- GeHBr2 → GeBr2 + H (gas phase): CCSD(T)//ωB97X-D3(BJ) (remark: not checked against measurements) BDE(0 K) 1.36 eV
- cyclo[C(CHCH2)CHCHCHCH](ads) on Rh(211): r2SCAN+rVV10//rev-vdW-DF2 (remark: the same calculation in rev-vdW-DF2 missed its lab check; the slab's lower magnetic state isn't used) formation energy relative to CH4(g) and H2(g) 5.43 eV
- reaction IrCp(CO)2* → IrCp(CO)* + CO* on Si-terminated IrSi(011) (axes b < a < c): harmonic transition-state theory on optB88-vdW//rev-vdW-DF2 (remark: the same calculation in rev-vdW-DF2 missed its lab check on barriers) log10 k_fwd (s⁻¹) at 200 °C 13.0, log10 k_fwd (s⁻¹) at 300 °C 13.1, log10 k_fwd (s⁻¹) at 400 °C 13.1, log10 kb (s⁻¹ per site, unit coverages) at 300 °C 10.0, log10 of the fraction of gas-phase collisions with the surface that lead to reaction at 300 °C 0.0
- cadmium-doped wurtzite ZnO (25% of cation sites), film orientation (0001), -1% biaxial strain, single quasi-random Zn36Cd12O48 supercell, mono-domain: r2SCAN+rVV10 (remark: this method missed its lab check) piezoelectric charge constant d33,f of a clamped film, perpendicular to the film plane 6.45 pm/V
- 4H-SiC, interstitial Hf (Hf_i) diffusion, path: the lowest for long-range travel within one plane, charge +4: HSE06 (remark: a rival form or path lies close; not checked against measurements) migration volume (positive if pressure raises the barrier) 1.4 Å3, slope of migration energy vs. tensile biaxial strain in the (001) plane 355 meV/%, minimum strain derivative of the migration barrier over orientations, uniaxial stress along [100] (tensile strain positive) 105 meV/%, highest change in migration barrier per unit tensile strain over all orientations, uniaxial stress along [100] 197 meV/%
- Cl-terminated Si(100)-(2×1), one Cl per dimer atom, etch step (*Si)2(*SiCl)SiCl + Cl2(g) → (*Si)2SiCl2 + *SiCl2 (Cl2 breaking the Si-Si dimer bond), surface area of 1.18 nm² per cell: RPBE//r2SCAN+rVV10 (remark: not checked against measurements) reactant adsorption energy before reaction (negative means binding) 0.12 eV, ΔE from the separated reactants to the product 0.04 eV
- a-SiBCN containing 8 at.% H (Si28B24N54C8H10 cell), reaction Si-C + NH3 → Si-NH2 + H-C of one molecule with one Si-C bond, precursor complex at one representative site, r(Si–C) = 1.82 Å, first shell of attacked Si: 3 N + 1 C, of leaving C: 2 B + 2 Si, at 104°, 111° and 119° from the C–Si bond: r2SCAN+rVV10 (remark: the glass is a bond-switching model; other bonds change too) internuclear distance r between the attacked silicon and the leaving carbon 1.96 Å, Si–N_mol distance at the attacked Si 1.75 Å, distance of the transferred hydrogen atom from the molecule's nitrogen atom 1.01 Å, distance between the leaving C and the transferred H 3.25 Å
- beta-Si3N4 (P63/m), As on Si's site, net spin 1 μB at charge 0 and 0 μB at charge -1, in a metastable form at charge 0: HSE06 (remark: it has rearranged away from the named sites; one charge is never the lowest (negative U)) ΔQ (0/-1) 1.06 amu^½ Å, peak atomic displacement for the 0/-1 charge-state pair 0.11 Å
- gas-phase dissociative electron attachment e⁻ + Si(NMe2)2 → Si(NMe2)⁻ + NMe2: PBE0-D3(BJ)//ωB97X-D3(BJ) (remark: not checked against measurements; a ground state's spin is unsure) minimum energy thermochemically required for the reaction at 0 K 3.14 eV
- amorphous InGaZnO_x (In/Ga/Zn molar ratio 4/2/3), O atom (bonded to 2 In and 1 Ga; 2.85 Å from the defect) at an O vacancy holding one H (charge +1; as H on metal; the missing O was bonded to 1 In, 1 Ga and 1 Zn; nearest metals Ga at 2.0 Å, Zn at 2.0 Å, In at 2.2 Å, In at 3.2 Å and In at 3.3 Å): r2SCAN (remark: such values missed their lab check; a learned potential made the glass; includes a lasting rearrangement of the glass) nuclear quadrupole coupling constant C_Q of ¹⁷O 5.35 MHz, EFG tensor asymmetry 0.38
- sublimation 1/8 Li8(OtBu)8(s) → LiC4H9O(g), molecular crystal, space group I-4, Z = 1 in the primitive cell: rev-vdW-DF2 (remark: this method missed its lab check on differences between like compounds; the crystal's structure is less sure, from a coarse mesh; this functional's sublimation energies depend on the pseudopotentials) static energy of sublimation ΔE_sub, phonons and molecular vibrations excluded 208.6 kJ/mol, latent heat of sublimation at 298 K 203.7 kJ/mol
- Ru (P63/mmc), interstitial O, under 1 bar each of H2O and H2, if no compound forms: r2SCAN (remark: this method missed its lab check on heats of solution) base-10 logarithm of the solid solubility of oxygen at 100 °C in atoms per matrix atom -49.2, base-10 logarithm of the solid solubility of oxygen at 400 °C in atoms per matrix atom -28.3, base-10 logarithm of the solid solubility of oxygen at 800 °C in atoms per matrix atom -18.4